1T-hafnium(IV) sulfide in No. 164, (0001)-plane biaxial strain: -2.4% by DFT-LDA → mean atomic volume 19.9 Å³ per atom